- CaLu2TiP4 (P2/m): r2SCAN meta-GGA mean distance between the lutetium site and the 6 closest atoms 2.754 Å
- LuScGe2O7 (C2): r2SCAN meta-GGA mean distance between the lutetium site and the 6 closest atoms 2.247 Å